Computed values

Q: What does transition-state theory on r2SCAN+rVV10 give for (cyclopentadienyl)trimethoxohafnium adsorbed on a full inhibitor layer of acetic acid (bound by AcOH → C2H3O2* + ½ H2; 7.4 per nm²) on bare (110) face of tungsten (1.48 nm² periodic slab, gas held at 10 Pa) (remark: not checked against measurements; with estimated vibrations)?
A: The log10(θ) at adsorption-desorption equilibrium for the intact molecule, 250 °C, reactions ignored is -9.7.

Task: estimate the transition-state theory on HSE06-D3(BJ)//r2SCAN+rVV10 result for pentakis(dimethylamido)tantalum adsorbed on a full inhibitor layer of acetic acid (bound by AcOH + OH* → C2H3O2* + H2O; 3.4 per nm²) on a-SiO2 (4.1 OH/nm²) (1.45 nm² periodic slab, gas held at 10 Pa) (remark: not checked against measurements; one patch of a glass that a learned potential made; the slab has a lower form; with estimated vibrations).
Answer: log10(θ) at adsorption-desorption equilibrium for the intact molecule, 250 °C, reactions ignored -12.8

Q: What does transition-state theory on ωB97M-V//r2SCAN+rVV10 give for (cyclopentadienyl)tris(dimethylamido)hafnium adsorbed on a full inhibitor layer of iodoethane (bound by EtI → C2H5* + I*; 1.7 per nm²), less one molecule per cell, on amorphous HfO2 with 6.7 OH per nm² (1.19 nm² cell, gas at 10 Pa) (remark: not checked against measurements; one patch of a glass that a learned potential made; with estimated vibrations)?
A: The log10(θ) at adsorption-desorption equilibrium for the intact molecule, 250 °C, reactions ignored is -1.5.

Q: What does transition-state theory on r2SCAN+rVV10 give for (cyclopentadienyl)tris(dimethylamido)hafnium adsorbed on a full inhibitor layer of C6H6 (bound by C6H6 → C6H6*; 2.5 per nm²), less one molecule per cell, on bare (0001) face of ruthenium (1.57 nm² periodic slab, gas held at 10 Pa) (remark: not checked against measurements; with estimated vibrations)?
A: The log10(θ) at adsorption-desorption equilibrium for the intact molecule, 250 °C, reactions ignored is -3.9.

Q: What does transition-state theory on HSE06-D3(BJ)//r2SCAN+rVV10 give for butanethiol adsorbed on β-Si3N4(0001) (surface groups per nm²: 6.0 Si-H, 6.0 NH) (1.50 nm² periodic slab, gas held at 10 Pa) (remark: not checked against measurements)?
A: The log10(θ) at adsorption-desorption equilibrium for the intact molecule, 250 °C, reactions ignored is -6.9.

Task: estimate the transition-state theory on rev-vdW-DF2//r2SCAN+rVV10 result for tetrakis(dimethylamido)hafnium adsorbed on a full inhibitor layer of 2,2,6,6-tetramethyl-3,5-heptanedione (enol) (bound by Hthd → C11H19O2* + ½ H2; 1.3 per nm²) on bare Cu(111) (1.48 nm² cell, gas at 10 Pa) (remark: not checked against measurements; the inhibitors move aside, over an unknown barrier; with estimated vibrations).
Answer: log10(θ) at adsorption-desorption equilibrium for the intact molecule, 250 °C, reactions ignored -8.1

Task: estimate the transition-state theory on r2SCAN+rVV10 result for isopropoxodimethylaluminium adsorbed on bare (110) face of molybdenum (1.12 nm² periodic slab, gas held at 10 Pa).
Answer: log10(θ) at adsorption-desorption equilibrium for the intact molecule, 250 °C, reactions ignored 0.0

Q: What does transition-state theory on rev-vdW-DF2//r2SCAN+rVV10 give for MoCl5 adsorbed on a full inhibitor layer of iodoethane (bound by EtI + H* → C2H5* + HI; 4.5 per nm²), less one molecule per cell, on a-Al2O3 (7.2 OH/nm²) (1.11 nm² periodic slab, gas held at 10 Pa) (remark: not checked against measurements; a better pose may have been missed; one patch of a glass that a learned potential made; the slab has a lower form; with estimated vibrations)?
A: The log10(θ) at adsorption-desorption equilibrium for the intact molecule, 400 °C, reactions ignored is -8.9.

Task: estimate the transition-state theory on optB88-vdW//r2SCAN+rVV10 result for MoO2Cl2 adsorbed on a full inhibitor layer of aniline (bound by aniline → C6H6N* + ½ H2; 4.5 per nm²), less one molecule per cell, on clean TiN(100) (1.78 nm² periodic slab, gas held at 10 Pa) (remark: not checked against measurements; with estimated vibrations).
Answer: log10(θ) at adsorption-desorption equilibrium for the intact molecule, 400 °C, reactions ignored 0.0